Q: What does DFT (r2SCAN) give for La3Pd7Ga2 [I4/mmm]?
A: The interband ε2 (3 eV) is 15 and the interband ε2 (5 eV) is 7.5.

Q: What does DFT (r2SCAN) give for monoclinic Ca4Au5Si2 [P2/m]?
A: The interband ε2 (0.5 eV) is 57, the interband ε2 (0.75 eV) is 37, the interband ε2 (1 eV) is 27, the interband ε2 (1.25 eV) is 27, the interband ε2 (1.5 eV) is 27 and the interband ε2 (2 eV) is 10.